We ran DFT-LDA on a (11-20) film of NaYF4 (about 8 Å thick ({110} on the underlying cubic axes), with Tl for the outermost Y) and found that its EA is 4.6 eV. When an ultrathin sheet of rhombohedral Bi2Se3 (3 layers) is calculated with optB88-vdW, the ionisation energy is 5.7 eV. When Cl substituting for Se (site 7 of 7) in Mo4SSe7 (P3m1) (1 in 21) is calculated with GFN1-xTB (tight binding) (remark: doubtful: it relaxed to a cell whose proportions differ from the given one's by over 8%), the calculated maximum gap around the Fermi energy is 0.665 eV and the calculated E_gap (HOMO-LUMO) is 0.000 eV. When ordered ScGa0.5Al0.5S3 (R3, rhombohedral) is calculated with DFT (PBE), the E_form is -1.3 eV per atom. We ran r2SCAN meta-GGA on the (001) face of AgO4Re (I41/a, tetragonal) (8.7 Å film) and found that its EA is 5.0 eV. When the F(O) defect (site 1 of 3) in ordered Mg0.6Zn0.4O (R-3m, rhombohedral) (1 in 20) is calculated with DFT (PBE), the lattice parameter a is 3.052 angstrom, the c-axis lattice parameter is 37.37 angstrom, the average nearest-neighbor distance at the 6-coordinate dopant site is 2.272 angstrom and the volumetric strain based on volume per atom is 2.190 %. We ran HSE06@PBE on an ultrathin sheet of ordered Sn0.75Ge0.25SSe (P3m1, trigonal) (1 layer) and found that its calculated bandgap energy is 1.2 eV. When the (11-20) surface of PbSnSSe (R3m) (4.3 Å film) is calculated with HSE06@PBE, the EA is 3.2 eV. When Al2As3B3InSb3 (Cm, monoclinic) is calculated with DFT (PBEsol), the E_form is 0.3 eV per atom. When the (001) face of NbPS (Immm, orthorhombic) (17.9 Å film) is calculated with r2SCAN+rVV10, the calculated bandgap energy is 0.0 eV. When bulk NbPS (Immm) is measured, the band gap is 0 eV (a metal, no gap). When the neutral Va(O) defect (site 8 of 8) in ordered Cd0.25Zn0.75O (Cm, monoclinic) (32-atom cell, from the pure elements) is calculated with r2SCAN meta-GGA (remark: doubtful: it includes the strain energy of another functional's geometry), the ΔEf is 3.8 eV. When spinel MgO4Rh2 (Fd-3m, cubic) is calculated with DFT (PBE) (remark: doubtful), the static k value is 11. When the (110) face of diamond cubic Si (7.7 Å film, hydrogen-capped) is calculated with rSCAN, the ionisation energy is 4.9 eV. When the (11-20) face of ordered Cd0.5Zn0.5Se0.5Te0.5 (R3m, rhombohedral) (4.3 Å film) is calculated with DFT (PBEsol), the ionisation energy is 5.6 eV. When the neutral Va(Ge) defect in GeO4Ti (Cmmm, orthorhombic) (24-atom cell) is calculated with DFT (PBEsol), the total spin magnetic moment of the cell is 4.001 μ_B and the maximum spin magnetic moment on a single atom is 0.824 μ_B. We ran DFT (PBEsol) on Zn substituting for Al in AlN (F-43m) (12.5% Zn) (remark: doubtful: the moment doesn't fit the electron count, so bands are partly filled on this k-mesh) and found that its total spin magnetic moment of the cell is 0.528 μ_B and its maximum spin magnetic moment on a single atom is 0.060 μ_B.